We ran r2SCAN+rVV10 on r2SCAN geometries on one excess Ru atom in hydrogenated a-Si with 10% H (averaged over the lowest-energy site in each cell) (remark: not checked against measurements; a learned potential made the glass; an electronic state is unsure; charge or spin leaves the guest in some cells; inside a band) and found that its transition level above valence band (+2/+1) is -0.17 eV. We ran r2SCAN ΔSCF on r2SCAN+rVV10 geometries on a C atom (in C4H12NSi; bonded to 3 H and N; one of 2 alike) of reacted SiMe3(NMe2) (split into C4H12NSi (on Mo) and CH3 (on Mo)) on clean Mo(110) (surface coverage 0.89 nm⁻²) (remark: not checked against measurements; other products may be lower) and found that its core-level C 1s binding-energy shift (relative to C bonded to 3 H and N in gaseous SiMe3(NMe2), after adding the adsorbate-free surface's work function) is -0.88 eV, its initial-state part of the C 1s shift (relative to C bonded to 3 H and N in gaseous SiMe3(NMe2), after adding the adsorbate-free surface's work function) is 1.60 eV and its final-state (screening) part of the C 1s shift (relative to C bonded to 3 H and N in gaseous SiMe3(NMe2), after adding the adsorbate-free surface's work function) is -2.48 eV. When RuO4 adsorbed on fluorinated monoclinic HfO2(001), with 7.6 bridging F per nm² (coverage 0.95 per nm², intact) is calculated with RPBE-D3//r2SCAN+rVV10 (remark: not checked against measurements; one of several forms of this termination; the surface is metastable, as it has a lower form), the adsorption energy (negative if bound) is -0.61 eV. We ran r2SCAN+rVV10 on Ni lattice-matched in-plane to an Pd(100) substrate (2 ML) (remark: the slab's magnetism may be an artefact) and found that its work function is 4.67 eV, its shortest distance from the first layer to substrate Pd is 2.59 Å, its Bader charge per atom of the first layer is 0.14 e, its magnitude of the top layer's Hirshfeld spin moment per atom is 0.90 μB and its top layer's d-band centre relative to the Fermi level is -1.60 eV. We ran r2SCAN on O vacancy with added Cl near the amorphous SiO₂/amorphous InGaZnO₄ interface (model 2) (at a depth of 1.7 Å in amorphous SiO₂ from interface 1) (remark: one site in one model; one charge is only metastable; a nearby site is lower; a lower state of another sort isn't counted; the same calculation in HSE06 missed its lab check) and found that its transition level above valence band of amorphous InGaZnO4 (+1/0) is 2.67 eV. When randomly distributed substitutional Si on Ir sites in IrSi (space group Pnma) (6% of Ir sites, equivalent to 3.0 per 100 total lattice sites) is calculated with r2SCAN on PBEsol geometries (remark: a cell changed shape, which a film might not allow), the density of states at the Fermi level is 0.24 states/(eV atom). We ran rev-vdW-DF2//r2SCAN+rVV10 on tricarbonyl(cycloheptatriene)molybdenum adsorbed on a full inhibitor layer of acetylacetone (enol) (bound by Hacac + NH2* → C5H7O2* + NH3; 3.4 per nm²), less one molecule per cell, on NH₂/NH-terminated amorphous Si₃N₄ (4.3 NH₂/nm², 4.3 NH/nm²) (in-plane cell area 1.16 nm²) (remark: not checked against measurements; one patch of a glass that a learned potential made; the slab has a lower form) and found that its molecular adsorption energy (negative if bound) is -0.69 eV. When the reaction Si-H + HBr → Si-Br + H2 of one molecule with one Si-H bond in a-SiCN:H (39 at.% H, Si₃₆N₂₂C₂₈H₅₄) (local environment of one 1.5 Å bond selected for an energetically low transition state: target Si linked to 1 H, 2 N and 1 C, outgoing H to 1 Si) is calculated with PBE0-D3(BJ) on r2SCAN+rVV10 geometries (remark: not checked against measurements; the glass is a bond-switching model), the energy of the molecule beside the bond before it reacts (relative to the free gas and the empty glass) is -0.55 eV. When Al(acac) adsorbed on Ru(10-11) (acac: acetylacetonate) is calculated with rev-vdW-DF2, the net Bader charge on the adsorbate is 0.09 e, the work function change on adsorption (one adsorbate per 0.93 nm²) is -1.07 eV and the highest harmonic wavenumber of the adsorbate is 3062 cm-1. When the reaction O-H* + Ru(EtCp)2 → O-Ru(EtCp)* + EtCpH (Ru(EtCp)2 = bis(ethylcyclopentadienyl)ruthenium) at a full inhibitor layer of pivalic acid (bound by tBuCOOH + OH* → C5H9O2* + H2O; 2.8 per nm²), less one molecule per cell, on amorphous SiO₂ with 4.1 OH/nm² (1.45 nm² supercell, gas pressure 10 Pa) is calculated with transition-state theory on rev-vdW-DF2//r2SCAN+rVV10 (remark: not checked against measurements; an unconfirmed saddle; one patch of a glass that a learned potential made; the slab has a lower form; with estimated vibrations), the Arrhenius activation energy of the reaction from the adsorbed state (250 °C) is 2.09 eV, the log10 of the rate constant of the reaction from the adsorbed state in s⁻¹ (250 °C) is -9.0, the log10 of the reverse rate constant in s⁻¹ (250 °C) is 7.4 and the log10 of the reaction probability per collision (250 °C) is -21.0. We ran LAK on r2SCAN geometries on an O atom (bonded to 2 In, 1 Ga and 1 Zn; 3.17 Å from the defect) at an O vacancy (charge +2; the missing O was bonded to 1 In and 1 Ga; nearest metals In at 2.4 Å, Ga at 2.5 Å, In at 3.0 Å, Ga at 3.3 Å and Zn at 3.3 Å) in low-density amorphous structure of InGaZnO₄ at 4.75 grams per cubic centimetre (remark: such values missed their lab check; a learned potential made the glass; includes a lasting rearrangement of the glass) and found that its quadrupole coupling C_Q of ¹⁷O is 3.24 MHz. We ran transition-state theory on r2SCAN+rVV10 on the reaction MoCl5 → MoCl4* + Cl* at a full inhibitor layer of acetic acid (bound by AcOH → C2H3O2* + ½ H2; 6.7 per nm²), less one molecule per cell, on clean Cu(111) (1.48 nm² supercell, gas pressure 10 Pa) (remark: not checked against measurements; from a constrained structure, not a true saddle; the inhibitors move aside, over an unknown barrier; the top may be a constrained point on the way into the layer; with estimated vibrations) and found that its log10 of the reverse rate constant in s⁻¹ (400 °C) is 2.7. When a P–F defect pair (P_Si–F_O) in sinoite (Si₂N₂O) (q = -2) is calculated with r2SCAN, the Bader charge of N (mean over 2 atoms 1.7 Å from the defect's centre) is -2.20 e, the Bader charge of N (one atom 2.2 Å from the defect's centre) is -2.21 e, the Bader charge of Si (mean over 2 atoms 2.7 Å from the defect's centre) is 3.09 e, the Bader charge of Si (one atom 3.0 Å from the defect's centre) is 3.12 e, the Bader charge of Si (mean over 2 atoms 3.1 Å from the defect's centre) is 3.12 e and the Bader charge of Si (one atom 3.2 Å from the defect's centre) is 3.11 e. When interstitial H in amorphous Ga-Zn oxide (Ga:Zn = 1:2) (mean over samples) is calculated with HSE06 (relaxed in HSE06) + transition-state theory with r2SCAN prefactors (remark: a learned potential made the glass; the activation energy is too high, to judge by measurements), the log10 of the defect's diffusivity in cm²/s (charge +1, at 100 °C) is -19.4, the log10 of the defect's diffusivity in cm²/s (charge +1, at 200 °C) is -15.6, the log10 of the defect's diffusivity in cm²/s (charge +1, at 300 °C) is -13.1 and the log10 of the defect's diffusivity in cm²/s (charge +1, at 400 °C) is -11.4. We ran r2SCAN on an O vacancy holding one H in amorphous In-W oxide (In:W = 14:1) (charge +1, with H bonded to In at 1.96 Å, In at 2.00 Å, and 2.59 Å from the nearest O) (remark: a learned potential made the glass; this method's wavenumbers just missed their lab check) and found that its highest harmonic wavenumber of H is 1095 cm-1 and its Bader charge of H is -0.44 e. We ran LDA on Nb/N co-substituted polar orthorhombic Hf₀.₅Zr₀.₅O₂, Nb at 6.25% of the cation sublattice and N at 3.12% of the anion sublattice (zero pressure, one Hf₁₅Zr₁₅Nb₂O₆₂N₂ SQS) and found that its mean static permittivity (at fixed strain) is 24.0, its static permittivity along the long axis a (at fixed strain) is 20.8, its static permittivity along b (at fixed strain) is 26.3 and its static permittivity along the polar axis c (at fixed strain) is 24.8. We ran PBEsol on ordered Mg₀.₇₅Hg₀.₂₅ (space group R32) (crystal structure from r2SCAN) and found that its mean Fermi velocity is 7.27 ×10⁵ m/s. When polar orthorhombic (Pca21) HfO2 with Mg on 9.38% of the cation sites and compensating vacancies on 4.69% of the O sites (stress-free, one quasi-random Hf29Mg3O61 cell) is calculated with r2SCAN+rVV10, the density is 9.827 g/cm³ and the effective polar phonon frequency is 291 cm-1. When the reaction Mo(NtBu)2(NMe2)2 → Mo(NtBu)(NMe2)2* + NtBu* (Mo(NtBu)2(NMe2)2 = bis(tert-butylimido)bis(dimethylamido)molybdenum) on clean W(110) (in-plane cell area 1.48 nm²) is calculated with optB88-vdW//r2SCAN+rVV10 (remark: not checked against measurements; other bonds change too), the reaction energy (from the separated reactants to the adsorbed products) is -6.00 eV. When amorphous indium zinc oxide (In:Zn = 1:2 in atomic ratio) with interstitial chlorine (at a site where it rests at charge -1 as a chloride ion, with Cl bonded to Zn at 2.25 Å, Zn at 2.53 Å, In at 2.59 Å, Fermi level at the conduction band minimum, against ½Cl2) is calculated with HSE06 (relaxed in HSE06) (remark: a learned potential made the glass; not checked against measurements; one site in one model), the formation energy (charge -1) is -0.25 eV. When gas-phase cleavage of the parent ion GeFBr₂⁺ into the fragment ion GeFBr⁺ and atomic Br is calculated with ωB97M-V//ωB97X-D3(BJ) (remark: not checked against measurements), the dissociation energy at 0 K is 2.99 eV. When the dissociation of adsorbed Ta(HCl)(NH)Cl to adsorbed Ta(NH)Cl and HCl on N-terminated ε-TaN(10-11) is calculated with rev-vdW-DF2 (remark: this method missed its lab check; only an estimate, as no saddle converged; a reactant or product has no intact minimum), the activation barrier from the adsorbed reactant is 0.36 eV. We ran ωB97X-D3(BJ) on gaseous WCl4Br⁻ (triplet, anion of: bromotetrachlorotungsten) and found that its zero-point energy is 0.156 eV, its lowest harmonic wavenumber is 72 cm-1 and its highest harmonic wavenumber is 394 cm-1. We ran PBE0-D3(BJ)//ωB97X-D3(BJ) on the gas-phase dissociative electron attachment e⁻ + AlMe2(NEtMe) → AlMe2 + NEtMe⁻ (remark: not checked against measurements) and found that its thermochemical threshold energy at 0 K is 3.32 eV.